- Ag$_{2}$HgSiTe$_{4}$ (1 0 0) surface in I-42m, 6.3 Å film: HSEsol IP 5.68 eV
- hexagonal germania (0001) surface, 9.5 Å film: r2SCAN specific surface energy 0.80 J m-2
- MnRuP$_{2}$ in Pmn2$_{1}$: MACE-MPA-0 (machine-learned potential) B$_{0}$ 189 GPa
- Ge$_{2}$SnSiO$_{8}$ in P1: MACE-MPA-0 (machine-learned potential) (remark: doubtful: the cell and its end members may not have kept one structure) ΔE$_{mix}$ vs. C2 GeSiO$_{4}$ and C2 GeSnO$_{4}$ -2.227 meV atom⁻¹
- AlIn3O6 in R3: PBEsol+D3 ΔH$_{f}$ -2.02 eV per atom
- 3R-TaS2 in R3m, sheet, 2 layers: PBE+D3(BJ) energy of cleavage 0.57 J m-2
- Al$_{3}$InGa$_{2}$N$_{6}$ in P1, Mn replacing Al (site 2 of 3), 1 in 9: r²SCAN+rVV10 cell spin magnetic moment 4 μB, largest atomic spin magnetic moment 3.164 μB
- NiRu in P4/mmm, (110) surface, 10.9 Å film: PBEsol electronic density of states near the Fermi level (within about 0.2 eV) 1.489 states/eV per atom